First-principles data

r2SCAN+U gives Cr2NbO6 [P42/mnm] a shear modulus of 111 GPa and a Young's modulus of 287 GPa.
r2SCAN meta-GGA gives triclinic Sn12HfSr3O16 [P1, triclinic] a shear modulus of 16 GPa and a Young's modulus of 41 GPa.
r2SCAN meta-GGA gives hexagonal Ir19Ca5P12 [P-62m, hexagonal] a shear modulus of 78 GPa and a Young's modulus of 208 GPa.
In the lab, BN (P63/mmc) shows a Young's modulus of 33.73 GPa (α, ceramic, 298 K, hot-pressed, perpendicular to pressing direction). In the lab, BN (cubic, F-43m) shows a shear modulus of 405 GPa (polycrystal, 298 K). r2SCAN+D4 predicts that h-BN [P63/mmc] has a shear modulus of 99 GPa and a Young's modulus of 242 GPa.
r2SCAN meta-GGA predicts that rhombohedral Ti8C2N3 [R-3m, rhombohedral] has a shear modulus of 116 GPa and a Young's modulus of 291 GPa.
r2SCAN meta-GGA predicts that Zr3Pb [I-4] has a shear modulus of 32 GPa and a Young's modulus of 86 GPa.
r2SCAN+rVV10 predicts that triclinic Re2MoSe4 [P1, triclinic] has a shear modulus of 37 GPa and a Young's modulus of 91 GPa.
r2SCAN meta-GGA predicts that Heusler MnNi2Sb [Fm-3m, cubic] has a shear modulus of 29 GPa and a Young's modulus of 82 GPa.
r2SCAN meta-GGA gives Li3GaSiO5 [Pna21] a shear modulus of 52 GPa and a Young's modulus of 131 GPa.
r2SCAN meta-GGA gives zinc orthosilicate phase III a shear modulus of 38 GPa and a Young's modulus of 100 GPa.
r2SCAN meta-GGA predicts that trigonal AlBaGeH [P3m1, trigonal] has a shear modulus of 41 GPa and a Young's modulus of 96 GPa.
r2SCAN meta-GGA gives LiSnTe2 [R-3m] a shear modulus of 22 GPa and a Young's modulus of 54 GPa.
r2SCAN meta-GGA gives hexagonal AlTa2HfC2 [P63/mmc, hexagonal] a shear modulus of 155 GPa and a Young's modulus of 375 GPa.
r2SCAN meta-GGA gives orthorhombic Os2Ho5Te2 [Cmce, orthorhombic] a shear modulus of 28 GPa and a Young's modulus of 75 GPa.
r2SCAN meta-GGA gives Ga2Ca3Si3O12 garnet a shear modulus of 94 GPa and a Young's modulus of 236 GPa.
r2SCAN meta-GGA predicts that Fe13Ge2 [P-1] has a shear modulus of 76 GPa and a Young's modulus of 197 GPa.